First-principles data

substitutional P at the Σ5(210)[001] symmetric tilt grain boundary in fcc Cu, 1 P per 0.14 nm² of GB, tension ⊥ GB, 0 K, fixed lateral cell, 30-site bicrystal, min. lateral size 3.6 Å, GB–GB distance 12 Å, ε = 0 at the clean bicrystal's length
functional: r2SCAN
distance between the Cu–Cu neighbours stretched most by the load at the highest stress: 3.19 angstrom
radius of the largest empty sphere at the stress maximum, to the nearest atomic centre: 2.0 angstrom
largest lateral relative displacement of neighbouring atom pairs at maximum stress: 0.2 angstrom